Simulation summary

an O vacancy with 2 N in place of 2 O beside it near the interface of amorphous SiO2 on amorphous InGaZnO4, 0.7 Å into the amorphous InGaZnO4 from interface 2
functional: TASK
remark: one site in one model; a metastable level in HSE06; its depth differs with its charge; the same calculation in HSE06 missed its lab check
ε(-1/-2) − E_VBM, a-InGaZnO4: 1.85 eV